{"compound": "reaction Si2Cl6* → SiCl2SiCl3* + Cl* on Si-terminated ZrSi2(021) (axes c < a < b)", "method": "RPBE//rev-vdW-DF2", "remark": "an adsorbed state has a lower form, perhaps behind a barrier; DFT didn't follow the whole path; the reactant is unbound in this method, so this means little", "barrier height from the adsorbed reactant to the transition state [eV]": 0.74}
{"compound": "Zr(C2H5)F3(ads) → Zr(C2H4)F3(ads) + H(ads) on Al-terminated D023-ZrAl3(110)", "method": "rev-vdW-DF2", "remark": "this method missed its lab check; the barrier may be too low, as DFT didn't follow the whole path", "barrier height from the adsorbed reactant to the transition state [eV]": 0.58}
{"compound": "reaction SiH2I2* → SiH2I* + I* on Si-terminated NbSi2(10-12) precovered with 5.2 I per nm²", "system": "1.53 nm² cell", "method": "r2SCAN+rVV10//rev-vdW-DF2", "remark": "the same calculation in rev-vdW-DF2 missed its lab check on clean surfaces' barriers; the surface itself rearranges; a lower path, on which other bonds change too, may exist", "barrier height from the adsorbed reactant to the transition state [eV]": 1.24}
{"compound": "reaction CHC* → CH* + C* on Mo/Si-terminated tetragonal MoSi2(110)", "method": "rev-vdW-DF2", "remark": "this method missed its lab check", "barrier height from the adsorbed reactant to the transition state [eV]": 1.16}
{"compound": "elementary step SiH3Cl* → SiH2Cl* + H* on the F-precovered (15.2 per nm²) Si-terminated RhSi(011) surface of MnP type, axes b < a < c", "system": "1.58 nm² cell", "method": "r2SCAN+rVV10//rev-vdW-DF2", "remark": "the same calculation in rev-vdW-DF2 missed its lab check on clean surfaces' barriers; the surface itself rearranges; the layer rearranges into a lower form than its reference; an adsorbed state may be short-lived; the layer has a lower arrangement that the search missed; counts from the reactant's rearranged layer; the top may be too high, as its layer is in a higher form than the reactant's; may include a further rebuilding of the surface; the layer is metastable; a lower path, on which other bonds change too, may exist; only an estimate, as no saddle converged; a reactant or product has no intact minimum", "barrier height from the adsorbed reactant to the transition state [eV]": 1.67}
{"compound": "reaction Hf(N(CH3)2)(NH2)(Cp)* → Hf(NH2)(Cp)* + N(CH3)2* on Hf/N-terminated HfN(100)", "method": "r2SCAN+rVV10//rev-vdW-DF2", "remark": "the same calculation in rev-vdW-DF2 missed its lab check", "barrier height from the adsorbed reactant to the transition state [eV]": 1.07}
{"compound": "CCCHO(ads) → CHCC(ads) + O(ads) on the Rh(100) surface", "method": "rev-vdW-DF2", "remark": "this method missed its lab check", "barrier height from the adsorbed reactant to the transition state [eV]": 1.27}
{"compound": "reaction Al(N(CH3)2)3* → Al(N(CH3)2)2* + N(CH3)2* on Al/Ni-terminated NiAl(110) precovered with 3.0 (Cp) per nm²", "system": "1.64 nm² cell", "method": "r2SCAN+rVV10//rev-vdW-DF2", "remark": "the same calculation in rev-vdW-DF2 missed its lab check on clean surfaces' barriers; the layer rearranges into a higher form than its reference, and a lower one may exist", "barrier height from the adsorbed reactant to the transition state [eV]": 1.52, "ETS − E(gas-phase reactant) [eV]": 0.61}
{"compound": "reaction SiCl3OC(CH3)(CHC(CH3)(O))* → acac* + SiCl3* on Ni/Si-terminated NiSi(010) (axes b < a < c)", "system": "acac: acetylacetonate", "method": "rev-vdW-DF2", "remark": "this method missed its lab check; a lower, chelated state may have been missed; the path may rise further; only an estimate, as no saddle converged", "barrier height from the adsorbed reactant to the transition state [eV]": 0.44}
{"compound": "the reaction Co(iPr-amd)2* → Co(CH3CH(CH3)NC(CH2)NCH(CH3)CH3)(iPr-amd)* + H* on Si-terminated CoSi2(111) precovered with 0.7 iPr-amd per nm²", "system": "1.49 nm² cell, iPr-amd: N,N'-diisopropylacetamidinate", "method": "optB88-vdW//rev-vdW-DF2", "remark": "the same calculation in rev-vdW-DF2 missed its lab check on clean surfaces' barriers; the barrier may be far too high, as the path may not begin at the reactant's lowest pose", "barrier height from the adsorbed reactant to the transition state [eV]": 1.62, "ETS − E(gas-phase reactant) [eV]": -0.33}
{"compound": "decomposition of adsorbed CH2CH to adsorbed CH2 and adsorbed CH on Si/Ti-terminated Ti5Si3(0001)", "method": "rev-vdW-DF2", "remark": "this method missed its lab check; the program warned about an electronic state", "barrier height from the adsorbed reactant to the transition state [eV]": 1.04}
{"compound": "CH3CH(CH3)OH(ads) → CH3CH(CH2)OH(ads) + H(ads) on Ru(0001) at a CH2CHCHCH2 precoverage of 2.0 nm⁻²", "system": "1.02 nm² cell", "method": "rev-vdW-DF2", "remark": "this method missed its lab check on clean surfaces' barriers", "barrier height from the adsorbed reactant to the transition state [eV]": 0.81, "change in apparent activation energy relative to the clean surface, both measured from the gas phase [eV]": 0.41}
{"compound": "SiH3–Cl bond-breaking step SiH3Cl* → SiH3* + Cl* on Si-terminated t-WSi2(112) with 4.8 CH3 nm⁻² preadsorbed", "system": "1.24 nm² cell", "method": "rev-vdW-DF2", "remark": "this method missed its lab check on clean surfaces' barriers; the barrier may be too high, as the path starts above the reactants' lowest state; the surface itself rearranges; the layer rearranges into a higher form than its reference, and a lower one may exist; DFT didn't follow the whole path", "barrier height from the adsorbed reactant to the transition state [eV]": 1.56, "Ea of the reverse step, with the products adsorbed apart as the reference [eV]": 1.26, "ETS − E(gas-phase reactant) [eV]": 1.33}
{"compound": "reaction Co(CH2CHCH2)(CO)3* → Co(CO)3* + CH2CHCH2* on the Co/Si termination of CoSi(100) precovered by I at 5.1 per nm²", "system": "1.56 nm² cell", "method": "optB88-vdW//rev-vdW-DF2", "remark": "the same calculation in rev-vdW-DF2 missed its lab check on clean surfaces' barriers", "barrier height from the adsorbed reactant to the transition state [eV]": 0.73}
{"compound": "N₂H₄* dissociation to 2 NH₂* on Ir(111) pre-covered with 7.8 Cl atoms/nm²", "system": "slab cell with a surface area of 1.03 nm²", "method": "rev-vdW-DF2", "remark": "this method missed its lab check on clean surfaces' barriers; the layer rearranges into a higher form than its reference, and a lower one may exist; the search may have missed a lower arrangement of the layer; the saddle is mainly another motion than the bond's breaking", "barrier height from the adsorbed reactant to the transition state [eV]": 1.09, "Ea of the reverse step, with the products adsorbed apart as the reference [eV]": 0.73}
{"compound": "the reaction CH3CH2CH2CH* → CH3CH2CH2C* + H* on Pt(111)", "method": "optB88-vdW//rev-vdW-DF2", "remark": "the same calculation in rev-vdW-DF2 missed its lab check", "barrier height from the adsorbed reactant to the transition state [eV]": 0.26}
{"compound": "the reaction AlI3* → AlI2* + I* on Al/Co-terminated CoAl(110) precovered with 3.3 CH2CHCH2 per nm²", "system": "0.91 nm² cell", "method": "rev-vdW-DF2", "remark": "this method missed its lab check on clean surfaces' barriers; the barrier may be too high, as the path starts above the reactants' lowest state; the saddle has no imaginary mode on a rigid slab", "barrier height from the adsorbed reactant to the transition state [eV]": 1.33, "ETS − E(gas-phase reactant) [eV]": -0.70, "change in apparent activation energy relative to the clean surface, both measured from the gas phase [eV]": 2.73}
{"compound": "the reaction Mo(C6H6)2* → Mo(C6H6)* + C6H6* on Mo(321) precovered with 6.6 CO per nm²", "system": "1.67 nm² cell", "method": "r2SCAN+rVV10//rev-vdW-DF2", "remark": "the same calculation in rev-vdW-DF2 missed its lab check on clean surfaces' barriers; a bond is so stretched that an adsorbate may be little more than its pieces; the saddle has no imaginary mode on a rigid slab; a lower path may have been missed", "barrier height from the adsorbed reactant to the transition state [eV]": 0.60}
{"compound": "reaction Al(N(CH3)2)3I* → Al(N(CH3)2)3* + I* on Al/Cu-terminated θ-CuAl2(101)", "method": "rev-vdW-DF2", "remark": "this method missed its lab check", "barrier height from the adsorbed reactant to the transition state [eV]": 0.56}
{"compound": "reaction TaF5* → TaF4* + F* on Al-terminated Al3Ta(110) precovered with 3.6 CH3CH(CH2)CH3 per nm²", "system": "1.4 nm² cell", "method": "r2SCAN+rVV10//rev-vdW-DF2", "remark": "the same calculation in rev-vdW-DF2 missed its lab check on clean surfaces' barriers; the layer rearranges into a higher form than its reference, and a lower one may exist; an adsorbed state may be short-lived", "barrier height from the adsorbed reactant to the transition state [eV]": 0.11}
{"compound": "the reaction TiCpCl3* → Ti(cyclo[CCHCHCHCH])Cl3* + H* on Si-terminated C54-TiSi2(111) precovered with 5.1 I per nm²", "system": "1.36 nm² cell", "method": "RPBE//rev-vdW-DF2", "remark": "the barrier may be too high, as the path starts above the reactants' lowest state; the surface itself rearranges; the layer rearranges into a higher form than its reference, and a lower one may exist; the reactant is unbound in this method, so this means little", "barrier height from the adsorbed reactant to the transition state [eV]": 2.66}
{"compound": "the reaction IrCl(CO)3* → IrCl(CO)2* + CO* on Al/Ir-terminated IrAl(110) precovered with 3.9 C2H5 per nm²", "system": "1.02 nm² cell", "method": "rev-vdW-DF2", "remark": "this method missed its lab check on clean surfaces' barriers", "barrier height from the adsorbed reactant to the transition state [eV]": 0.37, "change in apparent activation energy relative to the clean surface, both measured from the gas phase [eV]": 0.40}
{"compound": "AlH2(N(CH3)2)* → AlH2* + N(CH3)2* on the Al-terminated Ni2Al3(10-11) surface", "method": "r2SCAN+rVV10//rev-vdW-DF2", "remark": "the same calculation in rev-vdW-DF2 missed its lab check; only an estimate, as no saddle converged", "barrier height from the adsorbed reactant to the transition state [eV]": 0.67, "ETS − E(gas-phase reactant) [eV]": -2.19}
{"compound": "*AlHCl → *AlH + *Cl on the Al/Ru-terminated RuAl(110) facet", "method": "RPBE//rev-vdW-DF2", "barrier height from the adsorbed reactant to the transition state [eV]": 1.09}
{"compound": "AlH(CH3)(ads) → Al(CH3)(ads) + H(ads) on Al/Cu-terminated η2-CuAl(001) in the b < c < a axis setting", "method": "optB88-vdW//rev-vdW-DF2", "remark": "the same calculation in rev-vdW-DF2 missed its lab check", "barrier height from the adsorbed reactant to the transition state [eV]": 0.86}